DFT results

| Compound | Space group | System | Theory | Remark | Result |
|---|---|---|---|---|---|
| unsupported (110) nanosheet of 2 cation layers taken from the Pbcn polymorph of TiO2 (isostructural with α-PbO2) | - | indexing cell: 4.5 × 5.5 × 4.9 Å, adsorbates: none | r²SCAN+rVV10 | not checked against measurements; the k-mesh can miss a band edge | ionisation energy (mean of both faces) 7.83 eV; electron affinity (mean of both faces) 4.53 eV; calculated band gap (counting any surface states) 3.29 eV |
| chlorine-passivated silicon (001) surface with 2×1 periodicity | - | reaction SiH4(g) + Cl* → SiH3* + HCl(g) (exchange with a surface group; the two bonds swap partners) at a surface Ge atom next to Si, surface cell area 2.36 nm² | rev-vdW-DF2//r²SCAN+rVV10 | not checked against measurements; includes a rearrangement after desorption; other bonds change too | desorption energy of the gaseous product -0.15 eV |
| pristine W(110) | - | (tert-butylimido)tris(dimethylamido)tantalum adsorbed on a full inhibitor layer of aniline (bound by aniline → C6H6N* + ½ H2; 2.0 per nm²), less one molecule per cell,, 1.48 nm² surface unit cell | r²SCAN+rVV10 | - | shortest distance from the molecule's Ta to the surface's W 3.11 Å; shortest distance from the molecule's N to the surface's W 2.28 Å; height of the precursor's Ta above the undisturbed layer's top heavy atom 0.7 Å; net Bader charge of the adsorbed molecule -0.36 e |
| SiCl2F2* on Si-terminated TaSi2(10-12) | - | - | optB88-vdW//rev-vdW-DF2 | the same calculation in rev-vdW-DF2 missed its lab check | adsorption energy (negative if bound) -0.43 eV; formation energy (against HF(g), SiH4(g), HCl(g) and H2(g)) -4.72 eV |
| HfCl4 at the β-Si3N4(0001) surface with F and NH densities of 6.0 and 6.0 per nm² | - | undissociated, 0.67 molecules/nm² | RPA@PBEsol//r²SCAN+rVV10 | not checked against measurements | adsorption energy (negative if bound) -0.48 eV |
| tetragonal pentamolybdenum trisilicide | - | - | TASK | not checked against measurements | Fermi surface area summed over both spins 19.0 Å⁻²; mean Fermi velocity 4.10 ×10⁵ m/s; density of states at the Fermi level 0.450 states/(eV atom) |
| amorphous phase of InGaZnO4 (270 K/ps quench) | - | In atom (bonded to 5 O; to 4 O without the defect; 3.96 Å from the defect) at an O vacancy holding one H (charge +1; as H on metal; the missing O was bonded to 1 In and 3 Zn; nearest metals Zn at 1.9 Å, Zn at 2.3 Å, In at 2.6 Å, Zn at 2.9 Å and Ga at 3.2 Å) | DFT-r2SCAN | such values missed their lab check, which had only other elements; a learned potential made the glass; includes a lasting rearrangement of the glass | quadrupole coupling C_Q of ¹¹⁵In -316 MHz; field-gradient asymmetry η 0.72 |
| polar orthorhombic HfO2 (space group 29) with a cation-site Sn fraction of 12.5% | - | cell relaxed to zero stress, single Hf28Sn4O64 SQS, all units switched together through Pbcm, oxygen penetrating the cation planes | DFT (LDA) | the same calculation in r2SCAN+rVV10 missed its lab check; real films switch at far lower fields | intrinsic coercive field from the path's steepest slope (forward) 17.3 MV/cm; intrinsic coercive field from the path's steepest slope (backward) 17.3 MV/cm |
| pristine Ru(0001) | - | reaction Hf(NMe2)4 → Hf(NMe2)3* + NMe2* (Hf(NMe2)4 = tetrakis(dimethylamido)hafnium) at a full inhibitor layer of butanethiol (bound by BuSH → C4H9S* + ½ H2; 5.7 per nm²), 1.57 nm² surface unit cell | rev-vdW-DF2//r²SCAN+rVV10 | not checked against measurements; a surface atom is drawn up, over an unknown barrier; from a constrained structure, not a true saddle | transition-state energy (relative to the separated reactants) 6.92 eV; activation barrier (from the adsorbed state) 7.41 eV; shift of the transition-state energy by the inhibitor (inhibited less uninhibited surface, each at its best site) 9.48 eV |
| aqueous cleavage of the B-O bond of B(OH)2-OSi(OH)3 (a cluster model of borosilicate glass) by two HF | - | 1 M pre-complexed etchant, +3 explicit H2O, associative route | LC-ωPBE-D3(BJ)/SMD//B3LYP-D4 | this method missed its lab check | Gibbs energy of the product complex relative to the separated reactants (25 °C) 0.6 kJ/mol |
| CH3N(CH2)CH3 adsorbed on Al/Sc-terminated Al3Sc(111) | - | - | rev-vdW-DF2 | - | shortest bond from adsorbate C to surface Al 2.18 Å; shortest bond from adsorbate C to surface Sc 2.61 Å; shortest bond from adsorbate N to surface Sc 2.27 Å; longest C-N bond length within the adsorbate 1.49 Å |
| CdI2-type hafnium ditelluride | - | crystal structure from r2SCAN | DFT-PBEsol | without dispersion, so weakly bound layers or chains may lie too far apart; it has a gap, or nearly one, in some functional, so may be no metal; the lattice has imaginary phonons at 295 K in one or more functionals | mean Fermi velocity 4.64 ×10⁵ m/s |
| gaseous SnF4(NH3) | - | name: amminetetrafluorotin | binary-encounter-Bethe (BEB) theory on Hartree-Fock orbitals with an ωB97M-V threshold | not checked against measurements | electron-impact ionization rate coefficient (Maxwellian electrons, kT = 2 eV) 1.9e-17 m³/s; electron-impact ionization rate coefficient (Maxwellian electrons, kT = 3 eV) 3.4e-16 m³/s; electron-impact ionization rate coefficient (Maxwellian electrons, kT = 5 eV) 4.2e-15 m³/s; electron-impact ionization rate coefficient (Maxwellian electrons, kT = 10 eV) 3.6e-14 m³/s |
| •Si≡C3 defect near the interface of SiO2 on polar-face 4H-SiC in model 3 | - | 0.6 Å into the 4H-SiC from interface 1, the Si face, (0001), of 4H-SiC against SiO2, total charge +1, reaction: Si-H → bare Si + H in a nearby bond | HISS | one path at one site in one model; the bonds that change differ from those named; the same calculation in HSE06 missed its lab check | reverse barrier 1.01 eV |
| non-crystalline HfO2 with 6.7 surface OH groups per square nanometer | - | reaction O-H* + Ru(EtCp)(dmpd) → O-Ru(EtCp)* + Hdmpd (Ru(EtCp)(dmpd) = (2,4-dimethylpentadienyl)(ethylcyclopentadienyl)ruthenium), A = 1.19 nm², P = 10 Pa | transition-state theory on optB88-vdW//r²SCAN+rVV10 | r2SCAN+rVV10 missed its lab check on sticking probabilities; one patch of a glass that a learned potential made | log10 of the net rate per site in s⁻¹, ignoring competing reactions (150 °C) -2.4; log10 of the net rate per site in s⁻¹, ignoring competing reactions (250 °C) -0.3; log10 of the net rate per site in s⁻¹, ignoring competing reactions (350 °C) -0.5; log10 of the net rate per site in s⁻¹, ignoring competing reactions (450 °C) -0.7 |
| H interstitial near the o-Hf0.5Zr0.5O2(100)/a-SiO2 interface | - | 4.1 Å into the orthorhombic Hf0.5Zr0.5O2 from interface 1, bonded to 1 O at charge +1, bonded to 1 Hf + 1 Zr at charge -1 | HISS | one site in one model; the H stays a proton, with its electrons on the stack's own atoms; the same calculation in HSE06 missed its lab check | effective correlation energy U (charge 0) -2.73 eV |
| clean TiN(100) surface | - | reaction ZrCl4 → ZrCl3* + Cl*, 1.16 nm² surface unit cell | optB88-vdW//r²SCAN+rVV10 | r2SCAN+rVV10 missed its lab check on barriers | activation barrier (from the adsorbed state) 1.39 eV; transition-state energy (relative to the separated reactants) -2.15 eV |
| the reaction MoF5* → MoF4* + F* on Si-terminated tetragonal MoSi2(112) precovered with 7.3 H per nm² | - | 1.24 nm² cell | r²SCAN+rVV10//rev-vdW-DF2 | the same calculation in rev-vdW-DF2 missed its lab check on clean surfaces' barriers; the surface itself rearranges; the layer rearranges into a higher form than its reference, and a lower one may exist; no saddle, as the path falls straight to the products; further bonds break past the saddle | energy of the proposed path's top above the adsorbed reactant 0.42 eV |
| the gas-phase dissociative electron attachment e⁻ + SnMe3(NC4H8) → SnMe3 + NC4H8⁻ | - | ligand: pyrrolidino | r²SCAN-D4//ωB97X-D3(BJ) | not checked against measurements | thermochemical threshold energy at 0 K 1.94 eV |
| Ta3N5 | Cmcm | C on N's site, on the 4c site with 4 Ta neighbours at a mean 2.14 Å | DD-RSH-CAM | an unsure finite-size correction; this method missed its lab check | transition level above valence band (+5/-1) 1.33 eV; transition level below conduction band (+5/-1) 0.97 eV |
| 4-atom Pd cluster on single-layer hexagonal BN | - | no chemical reaction with the support | rev-vdW-DF2 | the same calculation in r2SCAN+rVV10 missed its lab check | energy of the heaped or upright form less the flat-lying form -1.36 eV |
| Hf-doped ZnO (P63mc, 2.78% of Zn sites substituted, 1.2×10²¹ cm⁻³) | - | neutral dopants in a periodic supercell, lattice constants fixed at the undoped r2SCAN values, 3m site symmetry | DFT-r2SCAN | not checked against measurements | mean nearest-neighbor distance of Hf 1.960 Å; shortest nearest-neighbor distance of Hf 1.958 Å; longest nearest-neighbor distance of Hf 1.964 Å; displacement of Hf from the lattice site 0.07 Å; mean nearest-neighbor distance of the replaced atom in the undoped host 1.973 Å |
| uncovered TiN(100) vs. amorphous Si3N4 functionalized with NH2 at 4.3/nm² and NH at 4.3/nm² | - | initial uptake of RuO4 after the inhibitor acetylacetone (enol) (100 Pa; a full layer wherever it stays), under 10 Pa of precursor | transition-state theory on optB88-vdW//r²SCAN+rVV10 (no better than guessing on published processes) | r2SCAN+rVV10 missed its lab check on sticking probabilities; first steps on ideal surfaces, not a film's selectivity; one patch of a glass that a learned potential made; the slab has a lower form; this approach missed its lab check on selectivity; uptake on TiN(100) is rough | log10 of the uptake rate on TiN(100) over that on Si3N4 (150 °C) 0.5; log10 of the uptake rate on TiN(100) over that on Si3N4 (250 °C) 1.7 |
| single Rh adatom on monolayer WS2 | - | no chemical reaction with the support | DFT-PBEsol | the same calculation in r2SCAN+rVV10 missed its lab check | binding energy against the free atom (positive if bound) 3.57 eV |